{"formula": "TmAuS2", "sg": "Pnma", "xc": "HSE06 with spin-orbit coupling where it matters, at 300 K", "remark": "without spin-orbit coupling", "density of states effective mass of holes calculated with the HSE06 hybrid functional [m₀]": 2.69}
{"formula": "Ga3AlN4", "sg": "Pmn21", "case": "carriers: holes", "xc": "HSE06 with spin-orbit coupling where it matters, at 300 K", "density of states effective mass of holes calculated with the HSE06 hybrid functional [m₀]": 2.23}
{"formula": "ZnBeSe2", "sg": "I-42d", "xc": "HSE06 with spin-orbit coupling where it matters, at 300 K", "density of states effective mass of holes calculated with the HSE06 hybrid functional [m₀]": 0.86}
{"formula": "AgSnBr3", "sg": "R3c, #161", "xc": "HSE06 with spin-orbit coupling where it matters, at 300 K", "density of states effective mass of holes calculated with the HSE06 hybrid functional [m₀]": 1.24}
{"formula": "TmAgSe2", "sg": "P-42_1m, #113", "xc": "HSE06 with spin-orbit coupling where it matters, at 300 K", "remark": "without spin-orbit coupling", "density of states effective mass of holes calculated with the HSE06 hybrid functional [m₀]": 0.50}
{"formula": "Cu2MgSiTe4", "sg": "I-42m, #121", "xc": "HSE06 with spin-orbit coupling where it matters, at 300 K", "density of states effective mass of holes calculated with the HSE06 hybrid functional [m₀]": 0.59}
{"formula": "luzonite-type InGa3N4", "xc": "HSE06 with spin-orbit coupling where it matters, at 300 K", "density of states effective mass of holes calculated with the HSE06 hybrid functional [m₀]": 2.80}
{"formula": "wurtzite BeSe", "sg": "P63mc", "xc": "HSE06 with spin-orbit coupling where it matters, at 300 K", "density of states effective mass of holes calculated with the HSE06 hybrid functional [m₀]": 0.57}